DFT results

When zinc-blende ZnS in F-43m, cubic (-1% [001] uniaxial strain) is calculated with LDA, the calculated lowest direct bandgap is 1.873 eV. Experimentally, unstrained ZnS (cubic, F-43m) has a band gap of 3.68 eV (298 K).